Computed values

| Formula | Symmetry | Method | Result |
|---|---|---|---|
| LuCoTe | F-43m, No. 216 | r²SCAN | calculated density 10.26 g/cm³; formation energy with respect to competing phases 267 meV per atom; atomization energy per atom 4.45 eV atom⁻¹ |
| TiV3O | P4mm | r²SCAN | largest local moment 1.07 μ_B; magnetization 0.00 T; magnitude of the spin polarisation of the Fermi-level density of states 0.00 % |